DFT results

rhombohedral Y8Se3 in R-3m, rhombohedral / r²SCAN+rVV10 / energy of formation -1.06 eV per atom
double perovskite Sr2TiMoO6 in Fm-3m, cubic / LAK / energy of formation -3.08 eV per atom
tetragonal CuFeSb in P4/nmm, tetragonal / HSE06 (remark: doubtful: it includes the strain energy of another functional's geometry) / energy of formation -0.01 eV per atom
Li3AsSe4 in P-43m / HSE06 / energy of formation -0.78 eV per atom
tetragonal Ni9GaGe2 in I4/mmm, tetragonal, I4/mmm order with 67% unlike pairs / SevenNet-l3i5 (machine-learned potential) / energy of formation -0.29 eV per atom
rhombohedral ZnCdTe2 in R3m, rhombohedral / PBEsol / energy of formation -0.37 eV per atom
orthorhombic PtLi in Pmmn, orthorhombic / SevenNet-l3i5 (machine-learned potential) / energy of formation -0.43 eV per atom
SnGe4Pb7 in P3m1 / PBEsol / energy of formation 0.19 eV per atom
InC12, two-dimensional (2D) nanosheet / PBEsol / energy of formation 0.08 eV per atom
cubic MgMo5Se8 in F-43m, cubic / MACE-MPA-0 (machine-learned potential) / energy of formation -0.26 eV per atom
hexagonal WMo2Ru3 in P-6m2, hexagonal / WC (remark: doubtful: it includes the strain energy of another functional's geometry) / energy of formation 0.08 eV per atom
rhombohedral Hg4ZnTe5 in R-3m, rhombohedral / PBEsol / energy of formation -0.08 eV per atom
YScPt2 in P4/mmm / RPA@r²SCAN / energy of formation -1.22 eV per atom
rhombohedral In3BNAs3 in R3m, rhombohedral / r2SCAN / energy of formation 0.47 eV per atom
SnBiTe3 in P21/m / HSE06 (remark: doubtful: it includes the strain energy of another functional's geometry) / energy of formation -0.20 eV per atom
monoclinic NbIr2 in C2/m, monoclinic / HSE06 / energy of formation -0.51 eV per atom